Calculated properties

[MGGAC] monoclinic ordered HfPtS1.5Se2.5 in Cm, No. 8, ultrathin sheet, 2 monolayers (remark: doubtful): electron affinity = 5.07 eV
[HSE12] trigonal CeTi2O6 in P-31m, No. 162, (11-20) surface plane, 10.1 Å slab: electron affinity = 4.13 eV
[r2SCAN+D3(BJ)] tetragonal AgCuAl2Se4 in I-42m, No. 121, (1 0 0) surface plane, 8.4 Å slab: electron affinity = 4.74 eV
[HISS] CsFeGaF6 in P312, (11-20) surface, 10.8 Å film: electron affinity = 2.10 eV
[GGA-PBEsol] orthorhombic ordered Cd0.2Hg0.8S0.2Te0.8 in Imm2, No. 44, (0 1 0) surface plane, 11.3 Å slab: electron affinity = 4.36 eV
[SOGGA] rhombohedral ordered In0.6Ga0.4As0.4Sb0.6 in R3m, No. 160, (11-20) surface plane, 8.8 Å slab: electron affinity = 3.89 eV
[r2SCAN meta-GGA] monoclinic Ba3IrO6 in C2/m, No. 12, (0 1 0) surface plane, 6.0 Å slab (remark: not the ground state): electron affinity = 2.71 eV
[HSE06 hybrid DFT] rhombohedral KCuCl2 in R-3m, No. 166, (11-20) surface plane, 9.7 Å slab: electron affinity = 1.73 eV